Computed values

[r²SCAN] Cu (Fm-3m, No. 225), stretched along [111] with all other stress components relaxed to a constant 8 GPa hydrostatic pressure, stress and strain in excess of their hydrostatic values: ε_trans along [1-10] at ε_axial = +1% = -0.3 %, ε_trans along [1-10] at ε_axial = +2.5% = -0.6 %, ε_trans along [1-10] at ε_axial = +5% = -1.1 %, ε_trans along [1-10] at ε_axial = +7.5% = -1.6 %, ε_trans along [1-10] at ε_axial = +10% = -1.9 %